Calculated properties

With HSE06, we obtain for Mn replacing Hf in monoclinic HfO$_{2}$ (charge -1, spin 2, about C1 symmetry, nucleus: Hf with 7 O at 2.04 to 2.27 Å, 3.3 Å from the atom with the most spin) (remark: hardly checked against measurements for such a metal; the isotropic part lacks core polarization) a ¹⁷⁷Hf isotropic hyperfine parameter a$_{iso}$ of 2.53 MHz and a ¹⁷⁷Hf anisotropic hyperfine parameter b (A∥ = a + 2b) of 0.20 MHz.